Simulation summary

Ti2VPd9 [P4/mmm, no. 123], neutral missing palladium atom (Va_Pd) (site 4 of 4), 48-atom cell by r²SCAN → mean density of states in a window of roughly ±0.4 eV centred on EF 0.437 states/eV per atom, spin polarization P close to the Fermi level 42.02 %
BaNb5O8 [P4/m, no. 83], neutral missing niobium atom (V_Nb) (5-fold site), 28-atom cell by HSE → mean density of states in a window of roughly ±0.4 eV centred on EF 0.143 states/eV per atom
Mo3SnS6Se2 [P3m1, no. 156], sulfur-site nitrogen (N_S) (site 2 of 6), 1 in 18 by GFN1-xTB (tight binding) → mean density of states in a window of roughly ±0.4 eV centred on EF 0.215 states/eV per atom
YbVO4 [I41/amd] by HISS (remark: doubtful: the run may have ended in a false, metastable or unconverged electronic or spin state) → mean density of states in a window of roughly ±0.4 eV centred on EF 0.463 states/eV per atom, spin polarization P close to the Fermi level -100 %
Nb3Si2 [P4/mbm, no. 127], niobium-site manganese (Mn_Nb) (6-fold site), 1 in 18 by GGA-PBEsol → mean density of states in a window of roughly ±0.4 eV centred on EF 0.583 states/eV per atom, spin polarization P close to the Fermi level -1.62 %, net spin magnetization integrated over the cell 3.388 Bohr magnetons, largest local magnetic moment (spin contribution) 2.657 Bohr magnetons
gamma-TiAl [P4/mmm, no. 123] by GGA-PBEsol → mean density of states in a window of roughly ±0.4 eV centred on EF 0.896 states/eV per atom
Fe2CoGe [F-43m, no. 216], cobalt-site palladium (Pd_Co), 1 in 8 by GGA-PBEsol → mean density of states in a window of roughly ±0.4 eV centred on EF 0.636 states/eV per atom, spin polarization P close to the Fermi level -10.41 %, net spin magnetization integrated over the cell 40.99 Bohr magnetons, largest local magnetic moment (spin contribution) 2.671 Bohr magnetons
Mg2PdZn5 [I4/mmm, no. 139], neutral missing magnesium atom (V_Mg), 32-atom cell by GGA-PBEsol → mean density of states in a window of roughly ±0.4 eV centred on EF 0.307 states/eV per atom
Ta3Ru [Pm-3n], Fe substituting for Ru, 1 in 8 by vdW-DF3-opt2 → mean density of states in a window of roughly ±0.4 eV centred on EF 0.663 states/eV per atom
W4C3 [I4/mmm] by HSE → mean density of states in a window of roughly ±0.4 eV centred on EF 0.320 states/eV per atom
Zr2MoCu [Fm-3m, no. 225], neutral hydrogen interstitial (H_i), 32-atom cell by vdW-DF3-opt2 → mean density of states in a window of roughly ±0.4 eV centred on EF 0.721 states/eV per atom
TiTa2Mo6 [P-31m], Ag substituting for Mo, 1 in 18 by r²SCAN → mean density of states in a window of roughly ±0.4 eV centred on EF 0.718 states/eV per atom